Calculated properties

Q: What does PBEsol+D3(BJ) give for Sr4SiGeO8 (space group F222) (remark: doubtful: it includes the strain energy of another functional's geometry)?
A: The ΔH_mix relative to Sr2GeO4 (Fddd) and Sr2SiO4 (Fddd) is 4.654 meV per atom.